Simulation summary

When NiAs-type MoN [P63/mmc] is calculated with PBE, the DOS near E_F (about ±0.2 eV) is 0.840 states/eV per atom and the average band velocity magnitude at E_F is 3.554 10⁵ m/s.
When rhombohedral HfTiN₂ [R3m, rhombohedral] is calculated with PBEsol, the DOS near E_F (about ±0.2 eV) is 0.383 states/eV per atom, the average band velocity magnitude at E_F is 4.792 10⁵ m/s, the orientationally averaged unscreened plasma frequency is 4.525 eV, the ab-plane unscreened plasma frequency is 4.539 eV, the c-axis Drude plasma frequency is 4.496 eV and the (ρλ)_avg over directions is 12.72 10⁻¹⁶ Ω m².
We ran LDA (VWN)+SOC on tetragonal NbAs₂ [I4/mmm, tetragonal] and found that its DOS near E_F (about ±0.2 eV) is 0.466 states/eV per atom.
When orthorhombic WMoIr₂Co₄ [Amm2, orthorhombic] (+1.2% shear strain between [001] and [100]) is calculated with PBEsol, the DOS near E_F (about ±0.2 eV) is 0.793 states/eV per atom, the spin polarization around the Fermi energy is 8.25 %, the largest atomic spin magnetic moment is 0.531 Bohr magnetons, the strain energy is 0.729 meV per atom and the shear stress τ is 1.572 GPa.
We ran PBE on VBGe2 [R3m] and found that its DOS near E_F (about ±0.2 eV) is 0.426 states/eV per atom and its average band velocity magnitude at E_F is 5.111 10⁵ m/s.
We ran WC on tetragonal TiNiCuAl [P4mm, tetragonal] (-1.2% biaxial strain in the (001) plane) and found that its DOS near E_F (about ±0.2 eV) is 0.862 states/eV per atom, its average band velocity magnitude at E_F is 3.568 10⁵ m/s, its spin polarization around the Fermi energy is 6.65 % and its largest atomic spin magnetic moment is 0.301 Bohr magnetons.
We ran PW91 on cubic Sr₂RuSnO₆ [Fm3̄m, cubic] and found that its DOS near E_F (about ±0.2 eV) is 0.440 states/eV per atom, its spin polarization around the Fermi energy is -92.86 % and its largest atomic spin magnetic moment is 1.256 Bohr magnetons.
When hexagonal close-packed Al is calculated with LDA, the DOS near E_F (about ±0.2 eV) is 0.431 states/eV per atom and the average band velocity magnitude at E_F is 14.71 10⁵ m/s.
When orthorhombic HfTaSnO₆ [Imm2, orthorhombic] is calculated with LAK, the DOS near E_F (about ±0.2 eV) is 0.121 states/eV per atom.
We ran r2SCAN on rhombohedral Co₃PtSi₄ [R3, rhombohedral] (at 4 GPa) and found that its DOS near E_F (about ±0.2 eV) is 0.406 states/eV per atom.
We ran LDA on hexagonal TaN [P6₃/mmc, hexagonal] and found that its DOS near E_F (about ±0.2 eV) is 0.254 states/eV per atom.
We ran PBEsol on Ti2Ga2SnGe [P4mm] (-2.4% biaxial strain in the (001) plane) and found that its DOS near E_F (about ±0.2 eV) is 0.554 states/eV per atom, its strain energy is 12.62 meV per atom and its average in-plane stress (tensile positive) is -5.152 GPa.
We ran r2SCAN+D3(BJ) on WTaSSe3 [P3m1] and found that its DOS near E_F (about ±0.2 eV) is 0.440 states/eV per atom.
We ran LDA on hexagonal CuTlO₂ [P6₃/mmc, hexagonal] (remark: doubtful) and found that its DOS near E_F (about ±0.2 eV) is 0.274 states/eV per atom.
We ran r2SCAN on cubic Sr₂FeCuO₆ [Fm3̄m, cubic] (+2.4% uniaxial strain along [111]) and found that its DOS near E_F (about ±0.2 eV) is 0.425 states/eV per atom, its spin polarization around the Fermi energy is -46.51 % and its largest atomic spin magnetic moment is 2.680 Bohr magnetons.
When hexagonal TaNb₂C₃ [P6̄m2, hexagonal] (on the lattice of TaNb2N3) is calculated with LDA, the DOS near E_F (about ±0.2 eV) is 0.687 states/eV per atom.